{"formula": "Ga4Al2AsSb5", "sg": "C2", "case": "-1% biaxial strain parallel to (001)", "xc": "rSCAN", "calculated minimum vertical band gap [eV]": 0.866}
{"formula": "ZrTiMo2S8", "sg": "P-6m2", "xc": "DFT (LDA)", "density of electronic states g(E) within roughly 0.4 eV on either side of the Fermi level [states/eV per atom]": 0.302}
{"formula": "BaSr3O3", "sg": "Ima2", "xc": "PBEsol+D3", "remark": "doubtful", "hole conductivity effective mass (directional harmonic mean) [m_e]": 1.143}
{"formula": "K4Ag3AuZr2S8", "sg": "C2", "case": "[001] axis strained by +1.6%, remaining dimensions unchanged", "xc": "hybrid DFT (HSE06)", "CBM effective mass [m_e]": 0.39}
{"formula": "PbGe3O8", "sg": "C2/m", "case": "+1.6% uniaxial strain along [010]", "xc": "PET-OMat-S+D3(BJ) (machine-learned potential)", "cell volume per atom [A^3/atom]": 10.7}
{"formula": "Ti8Cr", "sg": "I4/mmm", "xc": "DFT-PBEsol", "remark": "without LO-TO splitting", "highest-frequency Γ mode without LO–TO splitting [1/cm]": 255}
{"formula": "skippenite (Bi2Se2Te)", "sg": "R-3m", "case": "+3% biaxial strain in the (11-20) plane", "xc": "vdW-DF-cx", "hole conductivity effective mass (directional harmonic mean) [m_e]": 0.453}
{"formula": "Nb2V2C3N", "sg": "R-3m", "xc": "hybrid DFT (HSE06)", "formation energy per atom [eV/atom]": -0.68}
{"formula": "Ca4As2BrI", "sg": "R-3m", "xc": "MGGAC", "CBM effective mass [m_e]": 0.46}
{"formula": "Hf5Mn4Ru", "sg": "P4/mmm", "xc": "DFT (LDA)", "net spin moment [μ_B/atom]": 0.03}
{"formula": "Mg2VO3", "sg": "C2/m", "xc": "HISS", "CBM effective mass [m_e]": 0.40}
{"formula": "V4WC4N", "sg": "R-3m", "xc": "PET-MAD-S 1.6 (machine-learned potential)", "Hill shear modulus [GPa]": 168.4, "VRH Young's modulus [GPa]": 419.7, "elastic stiffness coefficient c11 [GPa]": 493.4, "elastic stiffness coefficient c12 [GPa]": 154.6, "elastic stiffness coefficient c13 [GPa]": 176.0, "elastic stiffness coefficient c33 [GPa]": 476.6}
{"formula": "VGaO2", "sg": "R-3m", "xc": "AM05", "density of electronic states g(E) within roughly 0.2 eV on either side of the Fermi level [states/eV per atom]": 0.663, "mean magnitude of the group velocity on the Fermi surface [10⁵ m/s]": 3.030}
{"formula": "LiBa4Ta3O12", "sg": "Im-3m", "xc": "SevenNet-0 (machine-learned potential)", "lowest ω_opt(Γ) (< 0 if imaginary) [1/cm]": -75.85}
{"formula": "Ca3Fe2O5Br2", "sg": "I4/mmm", "case": "-3% biaxial strain parallel to (001)", "xc": "r²SCAN+D3(BJ)", "a [Å]": 3.740, "c-axis length [Å]": 25.86, "density ρ [g/cc]": 4.331, "⟨dNN⟩ [Å]": 2.221, "minimum first-shell distance around O [Å]": 1.884, "longest O bond length in the first coordination shell [Å]": 1.927}
{"formula": "B2 IrAl", "sg": "Pm-3m", "case": "-0.75% biaxial strain parallel to (111)", "xc": "DFT (r2SCAN)", "density of electronic states g(E) within roughly 0.2 eV on either side of the Fermi level [states/eV per atom]": 0.246, "E_strain [meV per atom]": 2.388, "average in-plane stress (tensile positive) [GPa]": -3.803}
{"formula": "Mg2AlSi2", "sg": "Immm", "case": "uniaxial strain ∥ [010]: +0.8%", "xc": "v2-sregTM", "calculated bandgap energy [eV]": 0.00}
{"formula": "Mn2Fe3Co2", "sg": "Cm", "case": "+3.6% shear strain between [010] and [001]", "xc": "hybrid DFT (HSE06)", "density of electronic states g(E) within roughly 0.2 eV on either side of the Fermi level [states/eV per atom]": 0.274, "spin polarization near the Fermi level [%]": -30.79, "maximum atom-resolved spin moment [Bohr magnetons]": 3.578}
{"formula": "carbon dioxide phase III", "case": "+1.5% biaxial strain parallel to (010)", "xc": "PBEsol+D3", "remark": "doubtful: the cell isn't fully relaxed", "E_strain [meV per atom]": 0.407, "average in-plane stress (tensile positive) [GPa]": 0.211}
{"formula": "Ca6SO2Br6", "sg": "P-31m", "case": "at the lattice parameters of Ca6SO2Cl6", "xc": "SevenNet-l3i5+D3(BJ) (machine-learned potential)", "elastic stiffness coefficient c44 [GPa]": 25.01, "polycrystalline Poisson's ratio ν (Hill average)": 0.325}
{"formula": "Nb3ZrBi2P2", "sg": "P3m1", "xc": "OFR2", "density of electronic states g(E) within roughly 0.2 eV on either side of the Fermi level [states/eV per atom]": 0.567}
{"formula": "Zr6GaSi", "sg": "P-6m2", "case": "at the lattice parameters of Ti6GaSi", "xc": "DFT-PBEsol", "589 nm reflectivity [%]": 61.65, "RI at 589 nm": 3.176, "optical constant k at λ = 589 nm": 3.960, "RI at 193 nm": 1.465, "optical constant k at λ = 193 nm": 2.417}
{"formula": "LuCuO2", "sg": "R-3m", "xc": "MACE-MPA-0 (machine-learned potential)", "formation energy per atom [eV/atom]": -2.60}
{"formula": "full-Heusler MnCo2Si", "case": "-0.8% biaxial strain parallel to (001)", "xc": "DFT-PBEsol", "density ρ [g/cc]": 7.817, "⟨dNN⟩ [Å]": 2.402, "minimum first-shell distance around Si [Å]": 2.402, "longest Si bond length in the first coordination shell [Å]": 2.402, "strain along the (001) plane normal [%]": 0.939}
{"formula": "Sc3BiTe5Se", "sg": "P21/m", "xc": "DFT (r2SCAN)", "density ρ [g/cc]": 5.785, "⟨dNN⟩ [Å]": 2.861, "a [Å]": 12.24, "cell length b [Å]": 4.213, "c-axis length [Å]": 12.82, "β (conventional cell) [°]": 112.9}
{"formula": "PbSiAs2", "sg": "I-42d", "xc": "DFT (r2SCAN)", "density ρ [g/cc]": 6.344, "⟨dNN⟩ [Å]": 2.524, "a [Å]": 6.926, "c-axis length [Å]": 8.406, "average nearest-neighbor distance at the 4-coordinate Pb site [Å]": 3.041}
{"formula": "Sc6InGaAl4N12", "sg": "Cm", "xc": "r²SCAN+rVV10", "calculated bandgap energy [eV]": 2.77}
{"formula": "RbTlSc2Se4", "sg": "P-6m2", "xc": "SevenNet-0 (machine-learned potential)", "lowest ω_opt(Γ) (< 0 if imaginary) [1/cm]": 32.17}
{"formula": "W4Cr3ReSn4", "sg": "Amm2", "xc": "PET-OMat-S (machine-learned potential)", "formation energy per atom [eV/atom]": 0.12}
{"formula": "Cu3GaS6", "sg": "Cmmm", "xc": "MS-B86bl", "remark": "doubtful: it relaxed to a cell whose proportions differ from the given one's by over 8%", "formation energy per atom [eV/atom]": 0.11}
{"formula": "Rb3SiH7", "sg": "P4/mbm", "xc": "DFT (LDA)", "hole conductivity effective mass (directional harmonic mean) [m_e]": 1.294}
{"formula": "MnCo2Ge", "sg": "Fm-3m", "case": "+3% biaxial strain parallel to (001)", "xc": "DFT-PBEsol", "cell volume per atom [A^3/atom]": 11.6}